Simulation summary

ZrAs/SiGe (110) Schottky junction by DFT (r2SCAN) -> interfacial energy γ 1.16 J/m²
BeCu/ZnO (000-1) Schottky junction by DFT (r2SCAN) -> interfacial energy γ -2.90 J/m²
VP4/3C-SiC (001) Schottky junction by DFT (r2SCAN) -> interfacial energy γ 1.60 J/m²
ScSi/Si (111) Schottky junction, with segregated C by DFT (r2SCAN) -> interfacial energy γ 1.12 J/m²
Zr3In/AlGaN2 (0001) Schottky junction by DFT (r2SCAN) -> interfacial energy γ -1.03 J/m²
PtCoO2/GaAs (001) Schottky junction by DFT (r2SCAN) -> interfacial energy γ -1.91 J/m²
HfNi2Ga/CdSe (000-1) Schottky junction by DFT (r2SCAN) -> interfacial energy γ -0.17 J/m²
YCu2/diamond (001) Schottky junction by DFT (r2SCAN) -> interfacial energy γ 3.27 J/m²
Nb/CdSe (0001) Schottky junction by DFT (r2SCAN) -> interfacial energy γ -0.03 J/m²
Pt3Si/GaN (0001) Schottky junction by DFT (r2SCAN) -> interfacial energy γ 1.17 J/m²
V2H/InP (001) Schottky junction by DFT (r2SCAN) -> interfacial energy γ 0.47 J/m²
CoSn2/β-Ga2O3 (001) Schottky junction by DFT (r2SCAN) -> interfacial energy γ -0.04 J/m²
V2B3/Si (001) Schottky junction by DFT (r2SCAN) -> interfacial energy γ 1.86 J/m²
CaGe/Ga2AsSb (001) Schottky junction by DFT (r2SCAN) -> interfacial energy γ -0.19 J/m²
Ti3AlC2 on c-BN(001) by DFT (r2SCAN) -> interfacial energy γ 0.37 J/m²
OsB2/β-Ga2O3 (100) Schottky junction by DFT (r2SCAN) -> interfacial energy γ 1.07 J/m²
Rh3Te2/Si (001) Schottky junction by DFT (r2SCAN) -> interfacial energy γ -0.99 J/m²
TaRu/GaAs (001) Schottky junction by DFT (r2SCAN) -> interfacial energy γ 0.90 J/m²
ZrTe3/Si (001) Schottky junction by DFT (r2SCAN) -> interfacial energy γ 0.64 J/m²
Nb3In on AlGaN2(0001) by DFT (r2SCAN) -> interfacial energy γ 0.19 J/m²
LaPt5/AlGaN2 (10-10) Schottky junction by DFT (r2SCAN) -> interfacial energy γ 1.25 J/m²
NiB on Si(111) by DFT (r2SCAN) -> interfacial energy γ 0.18 J/m²
LaOs2/GaN (0001) Schottky junction by DFT (r2SCAN) -> interfacial energy γ 0.45 J/m²
Nb3Sb/4H-SiC (000-1) Schottky junction by DFT (r2SCAN) -> interfacial energy γ 1.58 J/m²
HfN/AlGaN2 (000-1) Schottky junction by DFT (r2SCAN) -> interfacial energy γ 0.15 J/m²
ScGe/3C-SiC (110) Schottky junction by DFT (r2SCAN) -> interfacial energy γ 1.78 J/m²
RuGa/AlGaAs2 (110) Schottky junction by DFT (r2SCAN) -> interfacial energy γ 0.89 J/m²
ErGa3/Ge (001) Schottky junction by DFT (r2SCAN) -> interfacial energy γ 0.31 J/m²
YRh on β-Ga2O3(001) by DFT (r2SCAN) -> interfacial energy γ -2.43 J/m²
Pd/AlAs (001) Schottky junction by DFT (r2SCAN) -> interfacial energy γ -1.57 J/m²
NbB/Ge (110) Schottky junction by DFT (r2SCAN) -> interfacial energy γ 1.35 J/m²
Ru2Si/Si (001) Schottky junction, with segregated Y by DFT (r2SCAN) -> interfacial energy γ -0.48 J/m²